Simulation summary

MACE-MPA-0 (machine-learned potential) gives Zr4CoNi3Bi4 (P-43m) a formation energy of -0.37 eV per atom.
HSE06+D3 predicts that a sheet of SiP (R3m) (1 layer) has a cleavage energy of 0.22 J/m².
r2SCAN+rVV10 gives NiCoAs (Pnma, #62) a formation energy of -0.16 eV per atom.
HSE gives substitutional C on the N site (4-fold site) in TaLaN2O (Fmm2, #42) (1 in every 12 substituted) (remark: doubtful: it includes the strain energy of another functional's geometry) a substitution energy of 4.00 eV.
HSE predicts that substitutional Ag on the Mg site in Ru2Sc3Mg (P4/mmm, #123) (with 11.1% silver) has a density of states within about 0.4 eV of the Fermi level of 0.477 states/eV per atom.
r²SCAN predicts that AlGaTa4C2 (P-6m2, #187) has a density of states within about 0.2 eV of the Fermi level of 0.325 states/eV per atom.
GGA-PBEsol gives Al2CuPd6(001) (Fmmm, #69) (film thickness 18.2 Å) a work function of 4.90 eV.
r²SCAN gives Ru4LiNa3O8 (C2/m, #12) a density of states within about 0.4 eV of the Fermi level of 0.487 states/eV per atom and an energy of mixing from LiRuO2 and NaRuO2 in the Pnnm structure of 1.846 meV/atom.